compound; system; method; remark; result
a free-standing (101) film of 8 cation layers cut from polar orthorhombic (Pca21) HfO2; polar axis c, 1×2 cell, with 1 × (OH⁻ added on the positive face and H⁺ added on the negative face) per 73 Å² cell; r²SCAN+rVV10; not checked against measurements; out-of-plane distance between metal-ion layers 7 and 8, numbered from the positively poled face 1.608 Å
substrate-free ZrO2 film with a thickness of 8 cation layers, cut parallel to the (101) plane of the polar Pca21 crystal; polar axis along c, 1×2 cell, OH⁻ added to the positive face and H⁺ to the negative face, 3 of each per 74 Å² cell; r²SCAN+rVV10; not checked against measurements; out-of-plane distance between metal-ion layers 7 and 8, numbered from the positively poled face 1.690 Å
a free-standing (210) film of 26 cation layers cut from rock salt (Fm-3m) MgO; bare; r²SCAN+rVV10; not checked against measurements; "distance between cation planes 7 and 8, counting inward from the surface (average of top and bottom faces) 0.937 Å; distance between cation planes 8 and 9, counting inward from the surface (average of top and bottom faces) 0.934 Å; distance between cation planes 9 and 10, counting inward from the surface (average of top and bottom faces) 0.938 Å; distance between cation planes 10 and 11, counting inward from the surface (average of top and bottom faces) 0.936 Å; distance between cation planes 11 and 12, counting inward from the surface (average of top and bottom faces) 0.936 Å; distance between cation planes 12 and 13, counting inward from the surface (average of top and bottom faces) 0.936 Å"
substrate-free Hf0.5Zr0.5O2 film with a thickness of 8 cation layers, cut parallel to the (101) plane of the polar Pca21 crystal; polar axis along c, alternating Hf and Zr planes, 4 H2O adsorbed per 37 Å² surface cell on each side; r²SCAN+rVV10; "not checked against measurements; it may have no barrier to the lower form; only metastable"; out-of-plane distance between metal-ion layers 7 and 8, numbered from the positively poled face 1.845 Å